Simulation summary

Within r2SCAN ΔSCF on r2SCAN+rVV10 geometries, a C atom (in C3H10N, which has no bond to the surface; bonded to 3 H and C) of reacted HNEtMe (turned into C3H10N (with H from the slab, with no bond to the surface)) on α-quartz SiO2(0001) with 9.7 geminal silanols per nm² (coverage 0.70 per nm²) (remark: not checked against measurements; other products may be lower) is found to have a core-level C 1s binding-energy shift (relative to C bonded to 3 H and C in gaseous HNEtMe) of 0.52 eV, an initial-state part of the C 1s shift (relative to C bonded to 3 H and C in gaseous HNEtMe) of 1.26 eV and a final-state (screening) part of the C 1s shift (relative to C bonded to 3 H and C in gaseous HNEtMe) of -0.74 eV.
Within PBEsol, diffusion of titanium-site zinc via titanium vacancies in osbornite (TiN) (path: the lowest for long-range travel) (remark: not checked against measurements) is found to have a diffusion barrier of 3.64 eV.